Simulation summary

Formula & System & Method & Remark & Maximum total ionisation cross section by electron impact [Å²] \\
\hline
gaseous GeF(OH)3 & name: fluorotrihydroxygermane & binary-encounter-Bethe (BEB) theory on G0W0 levels//ωB97X-D3(BJ) & this method missed its lab check & 9.58 \\